First-principles data

ordered Cd0.5Hg0.5S (C2); r2SCAN+D3(BJ); average volume per atom: 22.1 Å^3/atom
CuF3 (C2/m), -1.6% biaxial strain in the (001) plane; r2SCAN+D3(BJ); average volume per atom: 11.8 Å^3/atom
Zn2Si (Fm-3m), -1% biaxial strain in the (001) plane; PET-MAD-S 1.6 (machine-learned potential); average volume per atom: 16.8 Å^3/atom
AgNCO (Cmcm), -1% biaxial strain in the (100) plane; DFT (LDA) (remark: doubtful: it relaxed to a cell whose proportions differ from the given one's by over 8%; without LO-TO splitting); maximum zone-center phonon frequency (no LO-TO splitting): 2178 cm^-1
Ti2MoWGe4Si4 (C222); DFT-r2SCAN; frequency of the lowest Γ-point optical mode (negative values denote imaginary frequencies): 102.0 cm^-1
Hf2CuGe (P4/mmm); DFT-HSE06; ΔHf: -0.31 eV atom⁻¹
Au4In7Sb (P-43m); MS-PBEl; ΔHf: -0.28 eV atom⁻¹
VCdBr4 (C2/m); HSE06+D3(BJ); computed energy band gap: 2.90 eV